Calculated properties

HISS gives a Ga dangling bond (backed by two As and one O) near the interface of Al2O3 on Ga-terminated GaAs(001) (0.8 Å into the GaAs from interface 1, the upper cation-terminated (001) face of GaAs against Al2O3, total charge 0, reaction: among the atoms of Ga-H + HF, a step that breaks Ga-H, Al-O, Al-O, O-Al and F-H and forms Ga-O, O-Al, O-Al, Al-F, Al-F, Al-O, Al-O and H-H) (remark: one path at one site in one model; the start was held apart, and is no minimum; not checked against measurements) an energy of the initial state relative to the neutral passivated site alone and HF in the gas of 0.79 eV.